We ran r2SCAN on HSE06 geometries on substitutional Cd (Cd_{Si}) in diamond cubic Si (space group Fd-3m) (charge +1, spin 3/2, about Td symmetry, nucleus: Si with 3 Si at 2.33 Å and 1 Cd at 2.58 Å, 2.58 Å from the atom with the most spin, mean of 4 alike) and found that its Voronoi spin population of the atom is 0.266 electrons.
We ran PBEsol on HSE06 geometries on a carbon–silicon divacancy (V_{C}–V_{Si}) in 4H-SiC (4H polytype, charge +1, spin 3/2, on the hexagonal site of C and the hexagonal site of Si, about C3v symmetry, nucleus: Si with 4 C at 1.85 to 1.89 Å, 1.85 Å from the atom with the most spin, mean of 3 alike) (remark: a state with opposed spins is lower; not HSE06's ground state; not a gapped ground state in this method) and found that its Voronoi spin population of the atom is 0.012 electrons.
We ran PBEsol on HSE06 geometries on interstitial Ti in monoclinic HfO2 (space group P21/c) (charge -1, spin 1/2, about C1 symmetry, nucleus: Hf with 7 O at 2.10 to 2.30 Å and 1 Ti at 2.51 Å, 2.51 Å from the atom with the most spin) and found that its Voronoi spin population of the atom is 0.066 electrons.